Simulation summary

Nb2N (space group P-31m), Ta migration by the interstitial mechanism
functional: r2SCAN meta-GGA
net atomic charge of Ta from Bader analysis, lowest-energy state: 0.97 e
μ(Ta) in the lowest-energy state: 0 μ_B
relaxation volume in the lowest-energy state: 19.6 Å^3
d_min(Ta-N) in the lowest-energy configuration: 2.13 Å

adsorbate-free Ta(110), surface Ta atom (bonded to H and 10 Ta, and to C and O of the adsorbate; 0.1 Å above the adsorbate-free surface's top heavy atom) beside reacted AlMe2(OiPr) (split into C5H12AlO (on Ta) and H (on Ta)), coverage 0.81 per nm²
functional: r2SCAN on r2SCAN+rVV10 geometries
remark: other products may be lower
Bader charge on Ta in the ground state: 0.34 e
atoms-in-molecules (AIM) charge on Ta with the core vacancy present and its charge counted: -0.35 e

HfO₂(001) (monoclinic, clean surface), Ta atom (in C10H30N5Ta; bonded to 5 N, and to O of the surface) of reacted Ta(NMe2)5 (split into C8H24N4Ta (on Hf and O) and C2H6N (on Hf)), coverage 0.95 per nm²
functional: r2SCAN on r2SCAN+rVV10 geometries
remark: the surface is metastable, as it has a lower form; includes a rearrangement of the slab; other products may be lower
Bader charge on Ta in the ground state: 2.60 e
atoms-in-molecules (AIM) charge on Ta with the core vacancy present and its charge counted: 2.32 e
number of electrons gained by the adsorbate on core-hole formation from Bader analysis, which overestimates the charge transfer: 0.27

HfZrO4 (space group Pc), Ta on Hf's site next to a vacancy of O, polar orthorhombic phase, Hf and Zr in alternate (001) planes, charge +1, on the O site with 2 Hf at 2.13 to 2.25 Å and 2 Zr at 2.13 to 2.26 Å, atom: Ta with 6 O at 1.93 to 2.19 Å, part of the defect
functional: r2SCAN meta-GGA
ground-state Bader charge of Ta: 2.22 e

orthorhombic rhodium monosilicide (RhSi) (space group Pnma), point defect Ta_Rh
functional: r2SCAN meta-GGA
Bader charge on Ta: 1.25 e
atomic magnetic moment of tantalum: 0 μ_B
V_rel: 6.8 Å^3
nearest Ta–Si separation: 2.54 Å
nearest Ta–Rh separation: 2.69 Å

bare Ge(100) in the p(2×2) buckled-dimer reconstruction, Ta atom (in C8H24N4Ta; bonded to 4 N, and to Ge of the surface) of reacted Ta(NMe2)5 (split into C8H24N4Ta (on Ge) and C2H6N (on Ge)), coverage 0.78 per nm²
functional: r2SCAN on r2SCAN+rVV10 geometries
remark: other products may be lower
Bader charge on Ta in the ground state: 2.35 e

AlN(101̄0) with one NH₂ adsorbed at each top-layer Al site and one H at each top-layer N site, Ta atom (in H7N3Ta; bonded to 3 N, and to 2 N of the surface) of the adsorbed product of the step N-H* + N-Ta(NH2)4* → (N)2Ta(NH2)3* + NH3 (earlier: TaCl5 binds at N-H and loses Cl as HCl, then NH3 replaces the grafted group's Cl with NH2, releasing HCl (four times)), coverage 1.08 per nm²
functional: r2SCAN on r2SCAN+rVV10 geometries
remark: one NH2 had gained or lost an atom beforehand, which the equation doesn't show; the product may have lower forms
Bader charge on Ta in the ground state: 2.50 e
atoms-in-molecules (AIM) charge on Ta with the core vacancy present and its charge counted: 2.31 e
number of electrons gained by the adsorbate on core-hole formation from Bader analysis, which overestimates the charge transfer: 0.72

distorted form of the adsorbate-free c-TaN(100) surface, surface Ta atom (bonded to H and 5 N; 0.7 Å below the adsorbate-free surface's top heavy atom; one of 2 alike) beside intact adsorbed SiH2(NHtBu)2, coverage 0.65 per nm²
functional: r2SCAN on r2SCAN+rVV10 geometries
remark: the thin slab distorts; the surface is metastable, as it has a lower form
Bader charge on Ta in the ground state: 1.70 e
atoms-in-molecules (AIM) charge on Ta with the core vacancy present and its charge counted: 1.20 e
max–min spread in initial-state Ta 4f7/2 chemical shifts among like atoms: 0.21 eV

an extra Ta atom in hydrogenated amorphous silicon nitride (SiN:H) with 20% H, charge 0, mean over cells
functional: r2SCAN meta-GGA
remark: the glass is a bond-switching model
Bader charge of Ta at the migration saddle point: 1.83 e
total spin magnetic moment at the top of the migration barrier: 1 μ_B
d_NN(Ta) at the migration transition state: 1.75 Å
strain energy of the glass at the transition state of migration: 10.26 eV

hexagonal ruthenium metal (Ru) (space group P6₃/mmc), (0001) cleavage with Ta replacing Ru atoms at the fracture plane, 7.9 Ta per nm² or 1 per 2 primitive cells of the plane, neutral cell, cut between atomic planes 2.13 Å apart, with Ta on the relaxed surface after cleaving
functional: r2SCAN meta-GGA
Bader charge on Ta: 0.93 e
nearest Ta–Ru separation: 2.701 Å
vertical position of Ta with respect to the outermost host atom (positive outward): 0.08 Å